gaseous MoO2, name: molybdenum dioxide by ωB97M-V without VV10//ωB97X-D3(BJ) -> total dipole moment 4.80 D
gaseous Si(O)H(OH), name: hydrido(hydroxo)oxosilicon by ωB97M-V without VV10//ωB97X-D3(BJ) -> total dipole moment 3.14 D
gaseous Cu(hfac)(vtms), hfac: hexafluoroacetylacetonate, vtms: vinyltrimethylsilane, SiC5H12 by ωB97X-D3(BJ) -> permanent dipole moment 4.08 D
gaseous HfH(NMe2)3, name: tris(dimethylamido)hydridohafnium by ωB97M-V without VV10//ωB97X-D3(BJ) -> total dipole moment 2.01 D